Simulation summary

RPBE on rescaled rev-vdW-DF2 geometries predicts that atomic P on the Si-terminated C49-TiSi2(021) surface (axes a < c < b, 1.2 P atoms/nm², most stable site) (remark: the same calculation in rev-vdW-DF2 missed its lab check on pure metals; the real surface would probably be partly covered by its own adatoms) has an E<sub>ads</sub>(P) vs. PH<sub>3</sub>(g) − 3/2 H<sub>2</sub>(g) (exothermic if < 0) of -0.92 eV.